Co4ZnSi3 [R3, No. 146], transition: Curie | r²SCAN linear response, Monte Carlo | Curie temperature from linear response 225 K